compound  symmetry  system  functional  result
Cu8Si  I4/mmm  (301) surface  RPBE  RPBE ΔE_ads(*O) 0.18 eV
Mg(BF4)F  No. 15  -  r²SCAN+U, scaled to measurement  Mn²⁺ luminescence energy from r2SCAN+U 2.11 eV